Relaxed structures from a DFT study of Mn on Al's site at the As core of the 30° Shockley partial in AlAs (F-43m)

They can include metastable forms and reference structures, such as a clean host or a free molecule. Learned potentials proposed many of the starting structures, and made any amorphous part.

The defect in the dipole's cell (Al287As288Mn, net moment 4 μB), relaxed in r2SCAN:
576
Lattice="21.4726 -19.6914 0.9582 20.3661 19.6914 -0.876 0 0 16.0645" pbc="T T T"
As 12.511 9.418 -0.377
Al 14.849 10.226 -0.255
Al 28.746 10.262 -0.308
As 17.216 6.144 -0.205
As 24.178 6.126 -0.172
Al 26.486 6.946 -0.229
Al 19.54 6.953 -0.172
As 19.511 9.41 -0.187
As 26.452 9.389 -0.231
Al 21.832 10.224 -0.181
As 14.876 12.691 -0.233
Al 17.21 13.506 -0.157
Al 24.147 13.495 -0.176
As 21.941 2.852 -0.09
Al 17.285 3.689 -0.138
Al 24.248 3.675 -0.116
As 21.828 12.682 -0.147
As 17.277 15.968 -0.071
As 24.174 15.956 -0.101
Al 15.238 0.42 0.038
Al 22.066 0.398 0.033
Al 19.614 16.803 -0.046
As 12.999 -0.454 0.123
Al 26.911 -2.865 0.228
Al 12.99 -2.924 0.281
As 29.341 -6.953 0.385
Mn 10.735 -6.389 0.438
As 31.689 -3.599 0.375
Al 31.669 -6.091 0.476
As 10.797 -3.917 0.472
As 8.333 -7.022 0.616
Al 6.114 -2.909 0.71
Al 34.047 -2.853 0.812
As 6.149 -0.43 0.849
Al 3.914 0.441 0.954
As 41.282 -0.424 1.06
Al 38.988 0.415 1.118
As 34.259 -0.395 1.194
As 4.236 2.887 1.204
Al 6.596 3.687 1.272
As 6.653 6.149 1.373
Al 34.578 3.774 1.465
As 34.59 6.213 1.504
Al 8.999 6.933 1.554
Al 11.345 10.259 1.609
As 11.439 2.82 1.664
As 32.259 3.046 1.661
As 13.705 6.139 1.709
Al 29.951 7.031 1.656
As 29.941 9.467 1.673
As 9.59 -0.61 1.753
Al 13.761 3.678 1.783
Al 27.708 3.7 1.83
As 20.703 6.133 1.845
As 27.661 6.153 1.774
Al 23.019 6.949 1.835
Al 16.037 6.953 1.79
As 16.02 9.414 1.766
As 22.986 9.404 1.825
Al 18.349 10.227 1.82
Al 25.302 10.221 1.782
As 25.269 12.675 1.83
As 18.455 2.861 1.893
As 25.415 2.861 1.899
Al 20.771 3.677 1.906
As 18.362 12.688 1.854
Al 20.686 13.507 1.872
Al 23.066 16.8 1.933
As 23.257 -0.421 2.044
As 30.122 -0.421 1.999
Al 11.781 0.4 2.048
Al 25.558 0.408 2.012
As 20.742 15.968 1.956
As 16.305 -0.416 2.1
Al 18.605 0.407 2.055
Al 32.266 0.678 2.108
As 18.766 -16.815 2.199
Al 21.083 -15.983 2.164
As 21.147 -13.524 2.242
Al 21.14 -6.148 2.249
As 21.082 -3.691 2.182
Al 16.43 -2.877 2.209
Al 23.396 -2.876 2.186
Al 16.535 -12.676 2.301
Al 23.47 -12.705 2.253
As 16.532 -10.227 2.327
As 23.494 -10.244 2.281
Al 18.844 -9.416 2.283
Al 25.82 -9.43 2.326
As 18.827 -6.961 2.265
As 25.816 -6.967 2.298
As 14.139 -3.709 2.302
As 28.105 -3.684 2.278
Al 30.434 -2.854 2.328
Al 14.163 -6.174 2.36
Al 28.143 -6.149 2.369
Al 9.585 -3.027 2.367
As 30.495 -10.279 2.469
Al 11.9 -9.414 2.476
As 11.896 -7 2.54
As 32.839 -6.95 2.514
Al 7.214 -6.218 2.609
Al 35.184 -6.17 2.724
As 7.263 -3.76 2.667
Al 7.504 0.416 2.732
As 35.242 -3.704 2.806
Al 37.6 -2.894 2.902
As 2.843 -0.425 2.972
Al 0.555 0.419 3.028
As 37.823 -0.436 3.105
Al 35.547 0.406 3.181
As 7.816 2.828 3.266
As 35.683 2.871 3.434
Al 33.44 7.001 3.54
Al 10.187 3.59 3.605
As 10.18 6.076 3.591
As 12.511 9.415 3.642
Al 31.107 3.849 3.678
As 31.103 6.268 3.662
Al 12.51 6.937 3.695
Al 28.782 10.258 3.694
As 14.941 2.855 3.831
As 28.866 2.878 3.836
As 17.209 6.132 3.813
As 24.189 6.139 3.842
Al 19.534 6.948 3.847
Al 26.498 6.97 3.785
As 19.511 9.407 3.831
As 26.471 9.422 3.782
Al 14.846 10.231 3.763
Al 21.833 10.225 3.837
As 14.867 12.699 3.788
Al 24.149 13.508 3.847
As 21.945 2.859 3.923
Al 17.272 3.673 3.883
Al 24.249 3.684 3.899
As 21.832 12.687 3.875
Al 17.202 13.507 3.864
As 24.22 15.974 3.914
Al 22.091 0.405 4.04
Al 28.96 0.416 3.998
As 17.26 15.969 3.955
Al 19.595 16.8 3.974
As 19.796 -0.419 4.056
As 26.682 -0.425 4.057
Al 15.079 0.404 4.074
As 22.224 -16.811 4.167
Al 17.625 -15.981 4.223
Al 24.556 -15.983 4.178
As 17.611 -3.697 4.213
As 24.577 -3.696 4.217
Al 19.912 -2.875 4.181
As 12.744 -0.433 4.186
As 17.674 -13.522 4.294
As 24.628 -13.523 4.264
Al 19.99 -12.7 4.259
Al 26.961 -12.709 4.33
As 20.004 -10.241 4.287
As 26.995 -10.243 4.347
Al 22.324 -9.425 4.286
As 15.372 -6.972 4.342
As 22.31 -6.966 4.266
Al 17.671 -6.154 4.281
Al 24.632 -6.155 4.292
Al 12.952 -2.893 4.292
Al 26.897 -2.874 4.254
As 13.074 -10.262 4.442
Al 15.374 -9.422 4.35
As 29.342 -6.952 4.402
As 31.702 -3.609 4.396
Al 29.329 -9.431 4.453
Al 10.705 -6.159 4.486
Al 31.673 -6.102 4.493
As 10.641 -3.661 4.495
As 8.393 -6.985 4.607
Al 6.184 -2.904 4.713
Al 34.072 -2.876 4.812
As 6.437 -0.433 4.814
Al 4.1 0.41 4.941
As 41.212 -0.425 5.088
Al 32.234 0.677 5.082
As 34.377 -0.435 5.182
Al 38.922 0.417 5.156
As 4.267 2.869 5.212
Al 6.615 3.676 5.271
As 6.662 6.141 5.378
Al 34.587 3.762 5.468
As 34.597 6.199 5.528
As 32.275 3.025 5.644
Al 9.004 6.932 5.564
Al 11.345 10.26 5.626
As 11.394 2.786 5.704
As 13.693 6.118 5.729
Al 29.946 7.03 5.691
As 29.937 9.467 5.696
Al 13.738 3.65 5.809
Al 27.695 3.706 5.835
As 27.655 6.159 5.789
Al 16.028 6.942 5.806
As 16.016 9.406 5.78
As 22.991 9.404 5.841
Al 18.346 10.222 5.835
Al 25.307 10.218 5.801
As 25.292 12.671 5.839
As 18.461 2.86 5.907
As 25.404 2.862 5.914
Al 20.776 3.677 5.922
As 20.707 6.133 5.86
Al 23.024 6.949 5.851
As 18.36 12.684 5.868
Al 20.684 13.507 5.888
Al 23.069 16.807 5.934
As 30.231 -0.384 5.987
Al 18.619 0.406 6.039
Al 25.521 0.408 6.049
As 20.746 15.969 5.962
As 16.324 -0.424 6.053
As 23.23 -0.424 6.072
As 18.75 -16.815 6.22
Al 21.071 -15.983 6.184
As 21.079 -3.693 6.204
Al 16.435 -2.882 6.207
Al 23.391 -2.878 6.207
As 21.142 -13.523 6.26
Al 16.538 -12.682 6.32
Al 23.465 -12.699 6.27
As 16.536 -10.232 6.35
As 23.494 -10.239 6.297
Al 18.849 -9.42 6.303
Al 25.821 -9.426 6.345
As 18.833 -6.964 6.291
As 25.821 -6.962 6.314
Al 14.186 -6.177 6.343
Al 21.144 -6.15 6.271
As 14.139 -3.718 6.281
As 28.119 -3.672 6.293
Al 30.449 -2.829 6.337
Al 11.657 0.383 6.269
Al 11.899 -9.451 6.444
Al 28.149 -6.141 6.387
As 30.496 -10.28 6.483
As 11.883 -7.009 6.452
As 32.836 -6.95 6.535
Al 7.239 -6.221 6.639
Al 9.542 -3.018 6.625
Al 35.176 -6.157 6.748
As 7.232 -3.772 6.722
As 35.223 -3.687 6.846
Al 37.58 -2.881 6.927
As 2.869 -0.416 6.916
Al 0.573 0.42 6.996
Al 7.37 0.435 6.957
As 37.739 -0.418 7.147
As 9.541 -0.61 7.256
Al 35.442 0.447 7.276
As 7.78 2.858 7.302
As 35.661 2.893 7.466
Al 10.166 3.605 7.636
As 10.172 6.086 7.61
Al 33.431 7.009 7.554
Al 31.105 3.772 7.685
As 31.113 6.216 7.669
Al 12.506 6.94 7.711
As 12.511 9.417 7.657
Al 28.773 10.241 7.723
As 14.965 2.856 7.845
As 28.845 2.891 7.84
As 17.216 6.141 7.828
Al 26.495 6.957 7.81
As 19.512 9.409 7.846
As 26.466 9.409 7.802
Al 14.847 10.23 7.776
As 14.87 12.697 7.799
As 21.943 2.856 7.944
Al 17.284 3.685 7.896
Al 24.251 3.68 7.923
As 24.185 6.135 7.862
Al 19.54 6.952 7.862
Al 21.834 10.224 7.853
As 21.833 12.683 7.887
Al 17.204 13.51 7.875
Al 24.151 13.497 7.858
As 24.172 15.957 7.932
As 26.719 -0.414 8.046
Al 29.005 0.448 7.959
As 17.272 15.971 7.96
Al 19.609 16.806 7.985
As 19.759 -0.417 8.081
Al 15.237 0.411 8.071
Al 22.065 0.4 8.067
As 22.23 -16.812 8.175
Al 17.611 -15.983 8.246
Al 24.563 -15.986 8.182
As 17.591 -3.691 8.231
As 24.584 -3.692 8.231
Al 19.899 -2.873 8.198
As 12.993 -0.465 8.158
As 17.674 -13.525 8.314
As 24.63 -13.525 8.272
Al 19.989 -12.703 8.277
Al 26.966 -12.72 8.34
As 20.009 -10.244 8.305
Al 22.327 -9.426 8.304
As 22.32 -6.967 8.282
Al 17.654 -6.15 8.293
Al 24.638 -6.151 8.308
Al 13.015 -2.932 8.311
Al 26.903 -2.865 8.266
As 26.996 -10.251 8.362
Al 15.367 -9.423 8.365
As 15.344 -6.967 8.355
As 29.34 -6.955 8.419
As 31.691 -3.604 8.414
As 13.053 -10.234 8.453
Al 29.329 -9.434 8.468
Al 10.747 -6.312 8.493
Al 31.667 -6.093 8.511
As 10.776 -3.898 8.502
As 8.399 -7.01 8.63
Al 6.108 -2.906 8.743
Al 34.046 -2.821 8.853
As 6.151 -0.43 8.881
Al 3.913 0.442 8.986
As 41.264 -0.42 9.084
Al 38.964 0.414 9.144
As 34.201 -0.374 9.236
As 4.237 2.886 9.237
Al 6.599 3.684 9.305
As 6.654 6.146 9.405
Al 34.545 3.754 9.504
As 34.591 6.195 9.537
Al 8.999 6.932 9.586
Al 11.344 10.262 9.643
As 11.439 2.816 9.696
As 32.237 3.022 9.671
As 13.705 6.137 9.741
Al 29.956 7.017 9.697
As 29.942 9.458 9.713
As 9.597 -0.619 9.789
Al 13.762 3.676 9.816
As 27.664 6.149 9.809
Al 16.036 6.953 9.822
As 16.019 9.415 9.796
Al 25.31 10.222 9.822
As 25.299 12.677 9.85
As 18.458 2.861 9.926
As 25.419 2.86 9.934
Al 20.774 3.677 9.941
Al 27.718 3.693 9.876
As 20.707 6.134 9.878
Al 23.024 6.951 9.871
As 22.993 9.407 9.858
Al 18.348 10.228 9.851
As 18.358 12.69 9.883
Al 20.682 13.509 9.901
As 30.081 -0.43 9.974
As 20.739 15.971 9.985
Al 23.063 16.803 9.966
As 16.306 -0.417 10.135
As 23.255 -0.421 10.078
Al 11.787 0.398 10.088
Al 18.608 0.407 10.09
Al 25.557 0.406 10.052
As 18.756 -16.817 10.232
Al 21.075 -15.986 10.196
As 21.081 -3.691 10.214
Al 16.436 -2.876 10.243
Al 23.395 -2.876 10.22
As 21.144 -13.527 10.276
Al 16.532 -12.686 10.335
Al 23.467 -12.708 10.286
As 23.492 -10.247 10.314
Al 18.848 -9.42 10.314
As 18.836 -6.964 10.292
As 25.813 -6.972 10.332
Al 21.146 -6.149 10.28
As 14.14 -3.709 10.34
As 28.096 -3.692 10.311
Al 30.416 -2.837 10.348
Al 32.213 0.672 10.334
As 16.537 -10.235 10.358
Al 25.818 -9.433 10.359
Al 14.185 -6.171 10.377
Al 28.138 -6.152 10.403
Al 9.571 -3.023 10.437
As 30.494 -10.279 10.502
Al 11.902 -9.449 10.495
As 11.884 -7.005 10.509
As 32.837 -6.948 10.549
Al 7.248 -6.21 10.66
As 7.256 -3.757 10.703
Al 35.181 -6.161 10.756
As 35.239 -3.698 10.839
Al 7.502 0.41 10.769
Al 37.595 -2.886 10.935
As 2.837 -0.422 11.001
As 37.815 -0.431 11.134
Al 0.547 0.42 11.054
Al 35.519 0.381 11.226
As 7.819 2.823 11.298
As 35.666 2.858 11.47
Al 10.189 3.589 11.639
As 10.18 6.075 11.623
Al 33.438 6.997 11.564
Al 31.141 3.834 11.715
As 31.105 6.262 11.701
Al 12.509 6.938 11.727
As 12.511 9.416 11.674
Al 28.787 10.255 11.745
As 17.209 6.133 11.844
Al 26.504 6.967 11.824
As 26.475 9.42 11.819
Al 14.846 10.232 11.793
As 14.866 12.699 11.817
As 14.942 2.855 11.864
As 28.89 2.861 11.867
Al 17.273 3.674 11.915
Al 24.257 3.682 11.936
As 24.194 6.138 11.877
Al 19.535 6.949 11.878
As 19.511 9.408 11.86
Al 21.834 10.227 11.868
As 21.834 12.689 11.896
Al 17.201 13.509 11.895
Al 24.153 13.509 11.868
As 24.22 15.975 11.944
Al 28.991 0.388 12.019
As 21.951 2.859 11.958
As 17.259 15.971 11.985
Al 19.593 16.802 12.006
As 19.802 -0.417 12.091
As 26.692 -0.423 12.092
Al 15.08 0.404 12.111
Al 22.099 0.405 12.078
As 22.221 -16.811 12.197
Al 24.554 -15.983 12.209
As 17.612 -3.695 12.246
As 24.575 -3.697 12.25
Al 19.914 -2.873 12.214
As 12.746 -0.432 12.224
Al 17.602 -15.988 12.255
As 17.67 -13.526 12.329
As 24.627 -13.523 12.296
Al 19.985 -12.703 12.292
As 20.003 -10.243 12.322
Al 22.322 -9.426 12.319
As 22.309 -6.967 12.3
Al 17.677 -6.152 12.3
Al 24.63 -6.155 12.325
Al 12.955 -2.892 12.339
Al 26.894 -2.871 12.285
Al 26.961 -12.709 12.361
As 26.995 -10.243 12.379
Al 15.377 -9.424 12.377
As 15.382 -6.973 12.356
As 29.345 -6.949 12.433
As 31.706 -3.59 12.419
As 13.079 -10.266 12.463
Al 29.33 -9.428 12.485
Al 10.713 -6.162 12.516
Al 31.673 -6.082 12.522
As 10.645 -3.664 12.538
As 8.401 -6.987 12.655
Al 6.184 -2.905 12.763
As 6.433 -0.433 12.849
Al 34.084 -2.854 12.852
Al 32.283 0.67 12.928
Al 4.095 0.411 12.971
As 41.215 -0.424 13.119
Al 38.925 0.417 13.182
As 4.266 2.87 13.243
As 34.422 -0.443 13.27
Al 6.615 3.676 13.302
As 6.663 6.142 13.408
Al 34.572 3.769 13.501
As 34.596 6.21 13.56
Al 9.004 6.933 13.596
As 11.395 2.79 13.736
As 32.287 2.998 13.691
Al 29.953 7.036 13.726
As 29.944 9.474 13.743
Al 11.345 10.264 13.657
Al 13.738 3.653 13.842
As 13.693 6.121 13.761
As 27.664 6.151 13.824
Al 16.028 6.944 13.837
As 16.016 9.407 13.81
Al 25.303 10.218 13.837
As 18.462 2.862 13.938
As 25.418 2.86 13.949
Al 27.716 3.696 13.858
As 20.706 6.133 13.891
Al 23.022 6.948 13.882
As 22.987 9.403 13.871
Al 18.346 10.223 13.866
As 18.363 12.685 13.896
As 25.273 12.671 13.859
Al 20.687 13.507 13.915
As 30.287 -0.361 14.018
Al 20.777 3.677 13.953
As 20.747 15.969 13.992
Al 23.07 16.805 13.968
As 16.328 -0.421 14.087
As 23.247 -0.422 14.111
Al 18.621 0.408 14.072
Al 25.545 0.406 14.085
As 18.747 -16.814 14.248
Al 21.067 -15.982 14.214
As 21.08 -3.691 14.238
Al 16.431 -2.88 14.242
Al 23.393 -2.877 14.239
As 21.141 -13.522 14.292
Al 23.464 -12.699 14.302
As 23.493 -10.238 14.33
Al 18.845 -9.415 14.335
As 18.825 -6.959 14.323
As 25.822 -6.961 14.347
Al 21.138 -6.149 14.303
As 14.142 -3.716 14.322
As 28.124 -3.67 14.321
Al 11.653 0.388 14.308
Al 16.535 -12.676 14.351
As 16.533 -10.225 14.384
Al 25.821 -9.424 14.376
As 11.929 -7.012 14.412
Al 14.191 -6.18 14.355
Al 28.15 -6.136 14.416
Al 30.448 -2.797 14.353
As 30.496 -10.278 14.515
Al 11.906 -9.424 14.461
As 32.836 -6.945 14.564
Al 7.226 -6.231 14.699
Al 9.561 -3.023 14.695
Al 35.18 -6.164 14.781
As 7.243 -3.776 14.757
As 35.231 -3.699 14.877
As 2.87 -0.417 14.948
Al 37.585 -2.881 14.962
Al 0.576 0.42 15.027
Al 7.368 0.441 14.992
As 37.779 -0.421 15.194
As 9.536 -0.6 15.286
Al 35.493 0.45 15.289
As 7.777 2.864 15.335
As 35.673 2.9 15.493
As 10.172 6.088 15.641
Al 33.429 7.032 15.581
Al 10.165 3.607 15.668
Al 31.124 3.771 15.697
As 31.119 6.215 15.709
Al 12.506 6.941 15.742
As 14.968 2.864 15.876
As 28.862 2.892 15.879
Al 29.053 0.45 15.977
As 19.759 -0.418 16.113
As 26.756 -0.411 16.091
As 22.23 -16.811 16.204
Al 24.563 -15.985 16.213
Al 19.897 -2.874 16.231
Al 17.619 -15.977 16.278
As 17.675 -13.518 16.346
As 24.631 -13.524 16.303
Al 19.99 -12.698 16.309
As 20.007 -10.239 16.337
Al 22.326 -9.423 16.336
As 22.317 -6.963 16.315
Al 17.641 -6.15 16.328
Al 24.638 -6.149 16.34
As 17.59 -3.69 16.264
As 24.589 -3.689 16.264
Al 26.966 -12.719 16.371
As 26.997 -10.25 16.393
Al 15.356 -9.41 16.397
As 15.332 -6.958 16.391
As 13.042 -10.213 16.488
Al 29.33 -9.432 16.5
